- Pd3In2Sn3 [R-3m]: r²SCAN electronic density of states near the Fermi level (within about 0.2 eV) 0.342 states/eV per atom
- ZrNi7 [P-6m2], on the lattice of NbNi7: GGA-PBEsol electronic density of states near the Fermi level (within about 0.2 eV) 1.519 states/eV per atom, spin polarization near the Fermi level -39.39 %, Hill-averaged shear modulus GH 76.70 GPa, isotropic Young's modulus in the Voigt–Reuss–Hill (VRH) scheme 207.6 GPa, C11 339.0 GPa, C12 194.8 GPa
- TiWNiAl5 [P2], -1.5% uniaxial strain along [010]: rSCAN electronic density of states near the Fermi level (within about 0.2 eV) 0.552 states/eV per atom
- Pd3Mg [I4/mmm]: SCAN (remark: doubtful: the average over energy may be far from the value at the Fermi level itself, and can even change the other way) electronic density of states near the Fermi level (within about 0.2 eV) 0.665 states/eV per atom
- U2N3I3 [Pm]: rVV10 (remark: doubtful) electronic density of states near the Fermi level (within about 0.2 eV) 0.743 states/eV per atom, spin polarization near the Fermi level 26.31 %
- Sc2Cu2Al2InSn [Cmmm], +2.25% biaxial strain in the (100) plane: LDA electronic density of states near the Fermi level (within about 0.2 eV) 0.456 states/eV per atom
- orthorhombic NbNiSi3 [Cmmm], -0.8% uniaxial strain along [001]: HISS electronic density of states near the Fermi level (within about 0.2 eV) 0.386 states/eV per atom, elastic strain energy 0.704 meV atom⁻¹, uniaxial normal stress (compression negative) -1.935 GPa
- tetragonal Ge2Si [I4/mmm]: LDA (VWN) electronic density of states near the Fermi level (within about 0.2 eV) 0.438 states/eV per atom, ⟨vF⟩ 11.46 10⁵ m/s
- tetragonal Ta2Ir2Al [P4/mbm]: r²SCAN electronic density of states near the Fermi level (within about 0.2 eV) 0.469 states/eV per atom
- ScMn2 [Fd-3m], on the lattice of HoMn2: GGA-PBEsol electronic density of states near the Fermi level (within about 0.2 eV) 1.363 states/eV per atom, spin polarization near the Fermi level 31.70 %
- hexagonal HfCuGe [P63/mmc]: r2SCAN+rVV10 electronic density of states near the Fermi level (within about 0.2 eV) 0.316 states/eV per atom
- GaIn2AlN4 [P4/mmm]: r²SCAN electronic density of states near the Fermi level (within about 0.2 eV) 0.071 states/eV per atom